Cs3RbS2 (P-4m2) by DFT (r2SCAN) => unit-cell edge length a 5.708 Å, c 8.071 Å
RbMo3S3 (P63/m), K substituting for Rb, 1 in 4 by DFT (r2SCAN) => substitutional energy 0.11 eV
Hf₂Te₃ (R-3), P at the Te position (P_Te), 1 in 18 by DFT (r2SCAN) => average DOS within approximately ±0.4 eV of the Fermi level 0.434 states/eV per atom
NiSe (P-3m1) by rVV10 => average DOS within approximately ±0.4 eV of the Fermi level 0.918 states/eV per atom
ZrTi4Ir (C2/m), (010) surface, 6.7 Å film by HSE12 => computed band gap 0.00 eV
Mg₃Y₃Pt₂Al (P31m), Hf at the Y position (Hf_Y), 1 in 9 by DFT-LDA => average DOS within approximately ±0.4 eV of the Fermi level 0.671 states/eV per atom
PdSeO₃, neutral Pd monovacancy (V_Pd) in a sheet, 40-atom cell by AM05 (remark: doubtful: the moment doesn't fit the electron count, so bands are partly filled on this k-mesh) => net spin magnetisation per cell 1.147 Bohr magnetons, maximum spin magnetic moment on a single atom 0.212 Bohr magnetons
SrCaCu₂F₈ (I-4), Ga at the Cu position (Ga_Cu) (site 2 of 2), 1 in 8 by DFT (r2SCAN) => net spin magnetisation per cell 6 Bohr magnetons, maximum spin magnetic moment on a single atom 0.773 Bohr magnetons
NaGaGeO₄ (I-4), neutral Ge monovacancy (V_Ge), 35-atom cell by r2SCAN+D3(BJ) => computed max. energy gap near E_F 1.775 eV, computed E_gap (HOMO-LUMO) 1.775 eV
Ba2SeTe (Pmmn), (010) surface, 10.2 Å film by HSEsol => electron affinity 2.29 eV
L12 TaRh₃, Pb at the Ta position (Pb_Ta), 1 in 8 by r2SCAN+rVV10 => average DOS within approximately ±0.4 eV of the Fermi level 0.597 states/eV per atom
Zr₄PtCu (P4/mmm), (1 1 0) slab, 9.3 Å film by MS-B86bl (remark: doubtful: it includes the strain energy of another functional's geometry) => specific surface energy 1.73 J/m^2